DFT results

Crystal & Symmetry & Method & Result \\
\hline
trigonal Hf$_{15}$Pb$_6$C$_{10}$ (hafnium lead carbide) & P$\bar{3}$m1 & r2SCAN & D$_{calc}$ 12.88 g/cc; energy relative to competing phases 27 meV per atom; E$_{coh}$ 6.90 eV/atom \\
Ba4Cu3O7 & P42/mmc & r2SCAN+U & D$_{calc}$ 5.90 g/cc; energy relative to competing phases 72 meV per atom \\
tetragonal V$_4$SiSb$_2$ & I4/mcm & PBEsol & D$_{calc}$ 7.19 g/cc; energy relative to competing phases 19 meV per atom; Fermi-level density of states 0.96 per eV per atom \\
orthorhombic Pt$_2$BiSb (platinum bismuth antimonide) & Pbcm & r2SCAN+rVV10 & D$_{calc}$ 13.81 g/cc; energy relative to competing phases 1 meV per atom; E$_{coh}$ 4.75 eV/atom; Fermi-level density of states 0.45 per eV per atom \\